Simulation summary

According to PET-OMat-S (machine-learned potential), ordered Sc0.5Al0.5N in P-4m2, No. 115 has a volume of 13 Å³/atom.

According to HISS, arsenic replacing tellurium (As(Te)) in ordered NbSe1.5Te0.5 in P-6m2, No. 187 (1 in 6) has a density of states within about 0.4 eV of the Fermi level of 0.613 states/eV per atom.

According to r2SCAN, ordered Zn0.75Hg0.25Se0.5Te0.5 in Cm, No. 8 has a volume of 27 Å³/atom.

At the HSE06 level, Ti2GeO6(001) in P42/mnm, No. 136 (4.4 Å film) shows a calculated band gap of 2.9 eV.

According to r2SCAN, titanium replacing chromium (Ti(Cr)) (site 2 of 3) in Cr2Se3 in P-31c, No. 163 (1 in 16) has a substitution energy of -1.4 eV.

At the HSE06 level, ordered Mg0.25Cd0.75Se0.25Te0.75 in Amm2, No. 38 shows a lattice constant a of 4.558 Å, a lattice constant b of 9.099 Å and a lattice constant c of 12.84 Å.

According to PBEsol, C substituting for N (site 5 of 7) in InGa2Al4N7 in R3m (1 in 21) has a substitution energy of 3.6 eV.

According to r2SCAN, In substituting for Pd (site 1 of 3) in Ca2Pd4AgSb3 in P-4m2 (12.5% In) has a density of states within about 0.4 eV of the Fermi level of 0.396 states/eV per atom.

At the rSCAN level, InNO2 in P3121, No. 152 shows a mean electron mass of 0.72 m_e.

According to BEEF-vdW, RbNaCdO2(001) in C2/c, No. 15 (7.2 Å film) (remark: doubtful: it includes the strain energy of another functional's geometry) has a surface energy of 0.4 J/m2.

According to PBEsol, Y6LaSbO12 in R-3 has a hole mass (harmonic mean over directions) of 1.808 m_e.

At the r²SCAN+rVV10 level, ScNi2Al2(100) in P4/nmm, No. 129 (7.6 Å film) shows a work function of 4.3 eV.

According to r²SCAN+SOC, antimony replacing silicon (Sb(Si)) (site 3 of 3) in ordered Sn0.1875Si0.3125Ge0.5 in I-4, No. 82 (1 in 10) has a calculated widest gap near the Fermi level of 0.272 eV and a calculated gap between filled and empty levels of 0.000 eV.

At the GFN1-xTB (tight binding) level, sulfur replacing selenium (S(Se)) (4-fold site) in Mo6BiSe8 in R-3, No. 148 (1 in 16) (remark: doubtful: the cells may differ in a second way, such as a distortion that only some of them made, so their differences needn't come from the stated change) shows a density of states within about 0.4 eV of the Fermi level of 0.610 states/eV per atom.

According to r2SCAN, copper replacing hafnium (Cu(Hf)) in Hf2S in P63/mmc, No. 194 (1 in 16) has a density of states within about 0.4 eV of the Fermi level of 0.339 states/eV per atom.

According to r²SCAN+rVV10, the neutral oxygen interstitial (O(i)) in Sc2C3N6 in C2/m, No. 12 (33-atom cell, from the pure elements) has a defect formation energy of 0.5 eV.

At the r²SCAN+SOC level, Sb substituting for Sn in Y5Sn3 in P63/mcm (1 in 12) shows a density of states within about 0.4 eV of the Fermi level of 0.604 states/eV per atom.

According to HSE12s, the (101) surface of ScTi4Rh5 in P4/mmm (11.7 Å film) (remark: doubtful: it includes the strain energy of another functional's geometry) has a surface energy of 2.1 J/m2.

At the HSE06 level, FeIrPt6(100) in I4/mmm, No. 139 (3.9 Å film) (remark: doubtful) shows a work function of 5.5 eV.

According to r2SCAN, silicon replacing gallium (Si(Ga)) in ordered Ga0.4Al0.6N in Imm2, No. 44 (1 in 10) has a substitution energy of 0.6 eV.

At the rVV10 level, S substituting for Se (site 2 of 2) in 4Hb-TaSe2 in P63/mmc (1 in 32) (remark: doubtful: the cell isn't fully relaxed) shows a density of states within about 0.4 eV of the Fermi level of 0.571 states/eV per atom.

At the PBEsol level, Sc2V2AsP3O16 in Cm, No. 8 shows a net moment of 0.2 μB/atom.

According to SevenNet-l3i5+D3(BJ) (machine-learned potential), Na2Li2HfO4 in C2/m, No. 12 has a bulk modulus of 75 GPa.

At the HSEsol+SOC level, the (11-20) surface of InGa3PAs3 in R3m (10.1 Å film) (remark: doubtful: it includes the strain energy of another functional's geometry) shows a surface energy of 0.7 J/m2.

According to PET-MAD-S 1.6 (machine-learned potential), SrLa4Ag5 in P4/mmm, No. 123 has a volume of 28 Å³/atom.

At the PBEsol level, Ta substituting for Mo in Ca2ScMoO6 in C2/m (1 in 4) shows a density of states within about 0.4 eV of the Fermi level of 0.302 states/eV per atom, a spin polarisation near the Fermi level of 49.00 %, a net spin moment of the cell of 2.636 μB and a largest spin moment on one atom of 0.607 μB.

According to rMS-RPBEl, InSnSb(11-20) in P3m1, No. 156 (4.3 Å film) has a work function of 4.0 eV.

According to SCAN+rVV10, LiCuAl2Se4 in I-42m, No. 121 has an energy of formation of -1.0 eV/atom.

According to LDA, InSbTe4(010) in C2/m, No. 12 (8.6 Å film) has a work function of 4.9 eV.

According to r2SCAN, antimony replacing tellurium (Sb(Te)) in CuInSTe in Cc, No. 9 (1 in 8) has a lattice constant a of 8.309 Å, a lattice constant b of 8.292 Å, a lattice constant c of 7.221 Å, a mean distance from the doped site to its 4 nearest neighbours of 2.657 Å and a change in volume per atom of -0.089 %.

According to r²SCAN+rVV10, tin replacing lead (Sn(Pb)) (next to 3 Se) in PbCdSeTe in P1, No. 1 (1 in 9) has a calculated widest gap near the Fermi level of 0.713 eV and a calculated gap between filled and empty levels of 0.713 eV.

According to HSE06, neutral antisite yttrium on the indium sublattice (Y(In)) in YNi4In in F-43m, No. 216 (24-atom cell) has a density of states within about 0.4 eV of the Fermi level of 0.499 states/eV per atom.